Computed values

At the r²SCAN level, orthorhombic Lu2SnGeO7 (Imma) shows a formation energy from the elements of -2.9 eV per atom. At the MACE-MPA-0+D3(BJ) (machine-learned potential) level, monoclinic Cu2CdGeSSe3 (Cm) shows a volume per atom of 22 A^3/atom.